| Crystal | Space group | Functional | Result |
|---|---|---|---|
| CaCu8Sb4 | I4/m | DFT-r2SCAN | interband imaginary permittivity ε″ at 3 eV 16; interband imaginary permittivity ε″ at 5 eV 6.8 |
| AuWTi₂ | P4/mmm, no. 123 | DFT-r2SCAN | elastic modulus c11 265 GPa; elastic modulus c12 155 GPa; elastic modulus c13 130 GPa; elastic modulus c33 240 GPa; elastic modulus c44 53.1 GPa; elastic modulus c66 49.4 GPa |
| Al₂Pd₈Se | P4/mmm, no. 123 | DFT-r2SCAN | mean imaginary dielectric constant ε₂ due to interband transitions at wavelengths of 800 to 2500 nm 52 |
| ZnMgEu | P-62m, no. 189 | DFT-r2SCAN | Eu 5d partial density of states at the Fermi level per eV per Eu atom 1.19; Eu 4f partial density of states at the Fermi level per eV per Eu atom 0.64; Zn 3d partial density of states at the Fermi level per eV per Zn atom 0.008 |
| In₄Rh₂Ti₅ | Pbam, no. 55 | DFT-r2SCAN | In 5p electron count per atom (filled states) 2.5; band center ε_5p − EF of occupied In states -3.25 eV |
| SnFeCaSrO₆ | F-43m, no. 216 | r²SCAN+U | calculated band gap with SOC 0.00 eV |
| C₁₂H₁₄Cl₄N₂O₂U | P-1, no. 2 | r²SCAN shifted to the HSE06 gap + SOC | long-wavelength refractive index 1.73; high-frequency dielectric constant 2.99; 589 nm refractive index 1.76; optical birefringence (λ → ∞) 0.217; birefringence at 589 nm 0.240; V-number 32 |
| GaPt₄Mg₅ | P4/mmm, no. 123 | DFT-r2SCAN | Vzz at the Ga nucleus 0.64 ×10²¹ V/m²; gallium electric field gradient (EFG) asymmetry parameter 0.00; magnitude of the Ga quadrupole coupling constant 2.64 MHz; highest NQR transition frequency for Ga 1.32 MHz |
| Ti2MoRh9 | P4/mmm | DFT-r2SCAN | L* value 86; CIELAB a* 1; CIE b* -4; CIELAB chroma C* 4 |
| NpKCs₂Cl₆ | R-3m, no. 166 | r²SCAN+rVV10 | size of the spin moment per neptunium atom with spin-orbit interaction included 3.53 μB; total spin mag. moment incl. SO coupling 3.88 μB per formula unit |
| ScMg2Ru | P4mm | DFT-r2SCAN | L* value 75; CIELAB a* 0.00; CIE b* -8; CIELAB chroma C* 8 |
| Ag₂PdLa | Cmcm, no. 63 | DFT-r2SCAN | Ag 4d electron count per atom (filled states) 9.8; band center ε_4d − EF of occupied Ag states -4.92 eV |
| Zn₄NiBa₂ | I4/mmm, no. 139 | DFT-r2SCAN | mean imaginary dielectric constant ε₂ due to interband transitions at wavelengths of 800 to 2500 nm 17 |
| RhRuNbSc | F-43m, no. 216 | DFT-r2SCAN | density of electronic states at εF 0.77 per eV per atom |
| TiNi2Pd3 | Cmmm | DFT-r2SCAN | formation energy -0.3 eV atom⁻¹ |
| Al₃CoO₆ | R3, no. 146 | r²SCAN+U | mh (∥ ab) 4.4 mₑ; hole effective mass along c 6.1 mₑ |